| crystal | space group | system | functional | electron affinity [eV] |
|---|---|---|---|---|
| barium fluorotitanate | R-3m | (11-20) facet, 3.7 Å slab | vdW-DF-cx | 3.7 |